DFT results

DD-r²SCAN predicts that a vanadium dopant on an aluminum site in AlAs (ground-state structure at each charge state q) (remark: not checked against measurements) has an isotropic principal value of the elastic dipole (positive if it expands the crystal) (charge 0) of 1.3 eV.

RPBE predicts that Ge on Fe's site in bcc Fe (Im-3m) (remark: this method missed its lab check) has an isotropic principal value of the elastic dipole (positive if it expands the crystal) of 5.4 eV.

DD-r²SCAN predicts that Mo on Ge's site in diamond-cubic Ge (Fd-3m) (in its lowest form at each charge) has an isotropic principal value of the elastic dipole (positive if it expands the crystal) (charge 0) of 2.4 eV.

DD-r²SCAN gives a Rh_{i} center in GaAs (ground-state structure at each charge state q) an isotropic principal value of the elastic dipole (positive if it expands the crystal) (charge +1, Fermi level at the valence band top) of 4.9 eV.

r2SCAN predicts that an Ag_{Zn} center in ZnSe (ground-state structure at each charge state q) (remark: not checked against measurements) has an isotropic principal value of the elastic dipole (positive if it expands the crystal) (charge -1, Fermi level at the valence band top) of 2.8 eV.

HSE06 gives vanadium (V, which isn't a vacancy) on In's site in zinc-blende InP (F-43m) (in its lowest form at each charge) an isotropic principal value of the elastic dipole (positive if it expands the crystal) (charge 0) of -4.2 eV.

HSE06 predicts that a Re_{Ga} center in GaP (ground-state structure at each charge state q) (remark: not checked against measurements) has an isotropic principal value of the elastic dipole (positive if it expands the crystal) (charge 0) of -1.0 eV.

HSE06 gives an I_{Te} center in CdTe (ground-state structure at each charge state q) (remark: not checked against measurements) an isotropic principal value of the elastic dipole (positive if it expands the crystal) (charge +1, Fermi level at the valence band top) of 3.7 eV.